## CaBeGe (space group P4/nmm)
r2SCAN+rVV10, for the best-conducting or the mean polarisation results
energy of the lowest plasmon for the best-conducting or the mean polarisation: 14.63 eV

## CaPdSn (space group F-43m)
r2SCAN, for the best-conducting or the mean polarisation results
energy of the lowest plasmon for the best-conducting or the mean polarisation: 11.78 eV

## Lu2Ni4SiP3 (space group P4mm)
r2SCAN, for the best-conducting or the mean polarisation results
energy of the lowest plasmon for the best-conducting or the mean polarisation: 19.66 eV

## Hf3ZrP4 (space group P3m1)
r2SCAN, for the best-conducting or the mean polarisation results
remark: above a zero of ε1 at 2.03 eV that is too damped to count
energy of the lowest plasmon for the best-conducting or the mean polarisation: 19.78 eV

## NaOs2O2Br6 (space group Immm)
r2SCAN, for the best-conducting or the mean polarisation results
energy of the lowest plasmon for the best-conducting or the mean polarisation: 3.78 eV

## Na20Sr6P3 (space group P-3), wavelength: 633, thickness: 10
PBEsol, for the best-conducting or the mean polarisation results
energy of the lowest plasmon for the best-conducting or the mean polarisation: 5.03 eV

## Hf2Nb3 (space group I4/mmm), wavelength: 633, thickness: 10
PBE, for the best-conducting or the mean polarisation results
energy of the lowest plasmon for the best-conducting or the mean polarisation: 12.41 eV

## Li6Hg (space group R-3)
r2SCAN, for the best-conducting or the mean polarisation results
energy of the lowest plasmon for the best-conducting or the mean polarisation: 7.30 eV

## Pd2BeAl (space group Fm-3m), wavelength: 633, thickness: 10
PBEsol, for the best-conducting or the mean polarisation results
remark: above a zero of ε1 at 2.88 eV that is too damped to count
energy of the lowest plasmon for the best-conducting or the mean polarisation: 17.90 eV

## MgAg6Sn (space group P-6m2)
r2SCAN, for the best-conducting or the mean polarisation results
energy of the lowest plasmon for the best-conducting or the mean polarisation: 7.84 eV

## ScRh3Si7 (space group R-3c)
r2SCAN, for the best-conducting or the mean polarisation results
remark: above a zero of ε1 at 0.32 eV that is too damped to count
energy of the lowest plasmon for the best-conducting or the mean polarisation: 20.55 eV

## YNiZn (space group P-62m)
r2SCAN, for the best-conducting or the mean polarisation results
energy of the lowest plasmon for the best-conducting or the mean polarisation: 14.04 eV

## SrMg2Ag (space group Cmcm), wavelength: 300, thickness: 10
PBE, for the best-conducting or the mean polarisation results
energy of the lowest plasmon for the best-conducting or the mean polarisation: 8.97 eV

## LiBi2 (space group I4/mmm)
r2SCAN, for the best-conducting or the mean polarisation results
energy of the lowest plasmon for the best-conducting or the mean polarisation: 4.69 eV

## CaMgBiAs (space group I4/mmm)
r2SCAN+rVV10, for the best-conducting or the mean polarisation results
energy of the lowest plasmon for the best-conducting or the mean polarisation: 2.02 eV

## BaTh2C6 (space group C2/m)
r2SCAN, for the best-conducting or the mean polarisation results
energy of the lowest plasmon for the best-conducting or the mean polarisation: 2.76 eV

## ZrAs2 (space group Pnma)
r2SCAN+rVV10, for the best-conducting or the mean polarisation results
energy of the lowest plasmon for the best-conducting or the mean polarisation: 18.96 eV

## YScSe2 (space group R3m)
r2SCAN, for the best-conducting or the mean polarisation results
energy of the lowest plasmon for the best-conducting or the mean polarisation: 17.70 eV

## CaAgCd (space group Pnma), wavelength: 350, thickness: 10
PBEsol, for the best-conducting or the mean polarisation results
energy of the lowest plasmon for the best-conducting or the mean polarisation: 8.00 eV

## ThSb2 (space group P4/nmm)
r2SCAN, for the best-conducting or the mean polarisation results
remark: above a zero of ε1 at 1.64 eV that is too damped to count
energy of the lowest plasmon for the best-conducting or the mean polarisation: 15.17 eV

## TaNbC2 (space group R-3m)
r2SCAN, for the best-conducting or the mean polarisation results
remark: above a zero of ε1 at 2.50 eV that is too damped to count
energy of the lowest plasmon for the best-conducting or the mean polarisation: 18.35 eV

## BaTl6 (space group R-3m)
r2SCAN, for the best-conducting or the mean polarisation results
energy of the lowest plasmon for the best-conducting or the mean polarisation: 9.70 eV

## PbMo2O6 (space group Fm-3m), wavelength: 633, thickness: 10
PBEsol, for the best-conducting or the mean polarisation results
energy of the lowest plasmon for the best-conducting or the mean polarisation: 1.89 eV

## Ca3Pd7B2 (space group R-3m)
r2SCAN, for the best-conducting or the mean polarisation results
energy of the lowest plasmon for the best-conducting or the mean polarisation: 9.32 eV